Computed values

bare Mo(110), surface Mo atom (bonded to 10 Mo, and to 3 C of the adsorbate; 0.1 Å above the adsorbate-free surface's top heavy atom) beside intact adsorbed pyridine, coverage 0.89 per nm²
functional: PBEsol ΔSCF on r2SCAN+rVV10 geometries
remark: its lab check passed, but had no case like this
EB(Mo 3d5/2) (EF = 0, calibrated to one experimental line): 227.76 eV
Mo 3d5/2 CLS relative to the substrate component: -0.13 eV